PBEsol ΔSCF on r²SCAN+rVV10 geometries run on CH3-functionalized a-SiO2 with 4.1 Si-CH3 sites per nm², F atom (bonded to C of the surface) of reacted XeF2 (split into Xe (with no bond to the surface), CH3F (with CH3 from the slab, with no bond to the surface) and F (on Si)), θ = 0.69 nm⁻² (remark: not checked against measurements; one small patch, and a learned potential made the glass; other products may be lower) finished: chemical shift ΔE_b of the fluorine 1s binding energy relative to fluorine bonded to xenon in XeF2 vapour = -0.08 eV